Q: What does r2SCAN give for orthorhombic Ga$_{2}$In$_{2}$Pd$_{3}$ (Immm)?
A: The Ga 4s electron count per atom (filled states) is 1.1, the occupied Ga 4s band centre relative to E$_{F}$ is -6.78 eV, the Ga 4p electron count per atom (filled states) is 2.0 and the occupied Ga 4p band centre relative to E$_{F}$ is -3.76 eV.

Q: What does r2SCAN give for trigonal Hf$_{2}$Rh$_{3}$Sn (P-3m1)?
A: The Hf 5d electron count per atom (filled states) is 2.8, the occupied Hf 5d band centre relative to E$_{F}$ is -3.38 eV, the Rh 4d electron count per atom (filled states) is 8.4, the occupied Rh 4d band centre relative to E$_{F}$ is -3.12 eV, the Sn 5s electron count per atom (filled states) is 1.3 and the occupied Sn 5s band centre relative to E$_{F}$ is -8.64 eV.

Q: What does r2SCAN give for orthorhombic Co$_{2}$MgY$_{6}$ (Immm)?
A: The Y 4d electron count per atom (filled states) is 2.2, the occupied Y 4d band centre relative to E$_{F}$ is -1.26 eV, the Co 3d electron count per atom (filled states) is 7.9 and the occupied Co 3d band centre relative to E$_{F}$ is -1.76 eV.

Q: What does r2SCAN give for Sc6NS5 (C2/m)?
A: The Sc 3d electron count per atom (filled states) is 1.8, the occupied Sc 3d band centre relative to E$_{F}$ is -3.28 eV, the N 2p electron count per atom (filled states) is 4.2, the occupied N 2p band centre relative to E$_{F}$ is -4.54 eV, the S 3p electron count per atom (filled states) is 4.8 and the occupied S 3p band centre relative to E$_{F}$ is -5.42 eV.